DFT results

When strontium vanadium fluoride (SrVF6) [Fm-3m] (element: K) is calculated with r2SCAN+U, the average K binding energy at interstitial sites is 3.55 eV/atom, the average K insertion potential vs. K metal is 3.55 V, the relative volume change on filling with potassium is 1.6 %, the energy above competing phases after full K insertion is 64 meV atom⁻¹ and the abs(ΔV) per K atom added is 2.4 Å³.

When sodium tungsten fluoride (NaWF6) [C2/m] (element: K) is calculated with r2SCAN+U, the average K binding energy at interstitial sites is 3.06 eV/atom, the average K insertion potential vs. K metal is 3.06 V, the relative volume change on filling with potassium is 11.0 %, the energy above competing phases after full K insertion is 11 meV atom⁻¹ and the abs(ΔV) per K atom added is 14.7 Å³.